Simulation summary

r²SCAN gives Zn2SeS [P4/nmm] (4 + 4 superlattice) a V/N of 17.5 Å³ per atom.
PET-OMAD-S (machine-learned potential) gives CuRu4 [C2/m] a V/N of 13.1 Å³ per atom.